Simulation summary

DFT-LDA gives ZrAg3 (No. 221) a density of states within about 0.2 eV of the Fermi level of 1.437 states/eV per atom and a mean Fermi velocity of 2.611 10⁵ m/s.

GGA-PBEsol gives FeCo3B4 (No. 6) (-2.25% uniaxial strain along [010], other dimensions held) a density of states within about 0.2 eV of the Fermi level of 0.529 states/eV per atom, a spin polarisation near the Fermi level of -40.47 %, a largest spin moment on one atom of 0.812 μB, an energy relative to the unstrained cell of 6.229 meV/atom and a uniaxial stress, positive in tension of -12.06 GPa.

r²SCAN gives Cs6TeSO8F2 (F-43m) (-1.5% biaxial strain in the (111) plane) a mean electron effective mass of 0.88 m_e.

PET-OMat-S (machine-learned potential) gives TaCoSi (No. 63) a formation energy of -0.64 eV/atom.

BEEF-vdW gives LaPt2Ga (No. 194) a formation energy of -0.98 eV/atom.

r²SCAN gives Al2Cu3 (R-3m) a bulk modulus of 126 GPa.

PET-OMat-S (machine-learned potential) predicts that A15 V3Pd has a bulk modulus of 184 GPa.

HSE gives GaAl2As3 (No. 156) a formation energy of -0.58 eV/atom.

r²SCAN+D3(BJ)-ATM gives Ti8AgPdZn2 (No. 139) (-0.5% uniaxial strain along [001]) a volume of 16.1 Å³/atom.

GGA-PBEsol predicts that MnTe (No. 194) has a mean Fermi velocity of 3.166 10⁵ m/s and a largest spin moment on one atom of 3.746 μB. Experimentally, it has an ordered moment of 5 μB (NiAs type, for Mn).

GGA-PBEsol gives ordered ZnTe0.5Se0.5 (No. 115) a mean electron effective mass of 0.08 m_e.

GGA-PBEsol gives MnPt6Ni (No. 123) a lowest optical phonon at the zone centre (negative if imaginary) of 81.79 cm⁻¹.

GGA-PBEsol predicts that TaFeB (No. 63) (at 8 GPa) has a volume of 10.8 Å³/atom.

HSE predicts that LiH3N3C3Se3Cl (No. 160) has a formation energy of -0.14 eV/atom.

PET-OMat-S+D3(BJ) (machine-learned potential) predicts that B2Al3AsSb4 (No. 8) (remark: without LO-TO splitting) has a highest zone-center phonon frequency of 543 cm-1.

GGA-PBEsol predicts that ZrAg6Al (P4/mmm) has a formation energy of -0.04 eV/atom.